r2SCAN+rVV10 gives CsCuZrSeS2 (space group Cmcm) a hole mass along the a-axis of 0.26 m₀, an effective mass of holes in the c direction of 0.62 m₀ and a hole effective mass along b of 21 m₀. r2SCAN+rVV10 gives monoclinic HgSO₄·3H₂O (space group Cc) a hole eff. mass (11° from [101̄]) of 3.2 m₀, a hole effective mass along b of 3.4 m₀ and a hole eff. mass (5° from [101]) of 4.7 m₀. r2SCAN+rVV10 gives trigonal RuTlCsBr₆ (space group P312) a valence-band hole effective mass within the ab plane of 5.9 m₀ and an effective mass of holes in the c direction of 24 m₀. r2SCAN+U+rVV10 predicts that monoclinic TiMn₅O₁₂ (space group C2/m) has a hole effective mass along b of 3.6 m₀, a hole mass along the a-axis of 3.6 m₀ and an effective mass of holes along c* of 6.5 m₀. r²SCAN predicts that rhombohedral Rh₃NaCs₂F₁₂ (space group R3̄m) has a valence-band hole effective mass within the ab plane of 6.2 m₀. r²SCAN predicts that monoclinic YEr₂TbN₄ (space group P2/m) has a hole effective mass along b of 0.48 m₀ and an effective mass of holes in the plane normal to that direction of 0.51 m₀. r2SCAN+U gives trigonal MnCoZnF₆ (space group P3̄1c) a valence-band hole effective mass within the ab plane of 5.8 m₀ and an effective mass of holes in the c direction of 2.5 m₀. r2SCAN+rVV10 gives tetragonal UP₂S₆ (space group P4₂/m) a valence-band hole effective mass within the ab plane of 10 m₀ and an effective mass of holes in the c direction of 2.3 m₀. r2SCAN+rVV10 predicts that monoclinic ScCsP₂Se₃S₄ (space group C2) has a hole eff. mass (5° from [101]) of 1.0 m₀, a hole eff. mass (20° from [101̄]) of 2.5 m₀ and a hole effective mass along b of 5.5 m₀. r2SCAN+rVV10 gives monoclinic Ba₂SiTe₄ (space group P2₁/m) a hole effective mass along b of 0.19 m₀, a hole eff. mass (5° from bc-plane normal) of 2.1 m₀ and an effective hole mass along a direction tilted 5° from the c axis of 4.7 m₀. r2SCAN+rVV10 gives orthorhombic C₁₃H₁₂S₂ (space group P2₁2₁2) a hole effective mass along b of 2.2 m₀, a hole mass along the a-axis of 5.9 m₀ and an effective mass of holes in the c direction of 11 m₀. r²SCAN predicts that monoclinic InPdRbF₆ (space group C2) has a hole effective mass at 18° from the a axis of 18 m₀ and a hole effective mass along b of 37 m₀. r2SCAN+rVV10 predicts that tetragonal Na₂RbCsS₂ (space group P4mm) has a valence-band hole effective mass within the ab plane of 1.8 m₀ and an effective mass of holes in the c direction of 4.2 m₀. r²SCAN predicts that trigonal VNbBaO₆ (space group P3) has a valence-band hole effective mass within the ab plane of 2.2 m₀ and an effective mass of holes in the c direction of 3.0 m₀. r2SCAN+rVV10 predicts that triclinic C₁₅H₁₄N₂OS₂ (space group P1̄) has a hole eff. mass (22° from [111̄]) of 21 m₀ and a hole eff. mass (30° from [11̄0]) of 39 m₀. r2SCAN+U gives orthorhombic BaCoPO₄F (space group P2₁2₁2₁) a hole effective mass along b of 30 m₀. r2SCAN+rVV10 predicts that rhombohedral NpY₃Tl₃Se₈ (space group R3̄m) has a valence-band hole effective mass within the ab plane of 0.59 m₀ and an effective mass of holes in the c direction of 0.21 m₀. r²SCAN gives tetragonal potassium hexafluorotantalate(V) (KTaF₆) (space group P4₂/mcm) a valence-band hole effective mass within the ab plane of 17 m₀ and an effective mass of holes in the c direction of 8.9 m₀. r2SCAN+rVV10 gives orthorhombic Rb₄At₃Br (space group Cmmm) an effective mass of holes in the c direction of 1.2 m₀, a hole effective mass along b of 9.4 m₀ and a hole mass along the a-axis of 12 m₀. r2SCAN+rVV10 gives monoclinic CeAg₂NaCl₈ (space group P2/m) a hole effective mass along b of 1.5 m₀. r²SCAN gives monoclinic YSeO₃F (space group P2₁/m) a hole mass along the a-axis of 0.99 m₀, an effective mass of holes along c* of 4.7 m₀ and a hole effective mass along b of 14 m₀. r2SCAN+U+rVV10 gives Rb3Mn2Br5Cl2 (space group I4/mmm) a valence-band hole effective mass within the ab plane of 5.2 m₀ and an effective mass of holes in the c direction of 8.5 m₀. r2SCAN+U gives orthorhombic InNiFrF₆ (space group Imma) a hole mass along the a-axis of 1.8 m₀. r2SCAN+rVV10 predicts that orthorhombic Cs₃SbO₄ (space group Pnma) has a hole effective mass along b of 2.4 m₀, an effective mass of holes in the c direction of 13 m₀ and a hole mass along the a-axis of 16 m₀.